Calculated properties

Compound; Symmetry; Case; Theory; Hole mass (harmonic mean over directions) [m_e]
YCl3; R-3, no. 148; at a pressure of 1 GPa; rSCAN; 1.200